DFT results

1. Y2Ge2Te5 in P-3m1, P-3m1-ordered, unlike-pair fraction 43%: PET-MAD-S 1.6 (machine-learned potential) (remark: doubtful: it includes the strain energy of another functional's geometry) energy relative to the P-3m1 order with 29% unlike pairs 8.236 meV/atom
2. Ge2As2Te5 in P3m1: DFT (PBEsol) (remark: doubtful: it includes the strain energy of another functional's geometry) energy relative to the P-3m1 order with 29% unlike pairs 11.97 meV/atom
3. Ge2Au2Te5 in P-3m1, P-3m1-ordered, unlike-pair fraction 14%: PET-OMat-S (machine-learned potential) (remark: doubtful: it includes the strain energy of another functional's geometry) energy relative to the P-3m1 order with 29% unlike pairs -15.29 meV/atom
4. Ge2V2Te5 in P-3m1, P-3m1-ordered, unlike-pair fraction 0%: vdW-DF-C09 (remark: doubtful: it includes the strain energy of another functional's geometry) energy relative to the P-3m1 order with 29% unlike pairs 35.89 meV/atom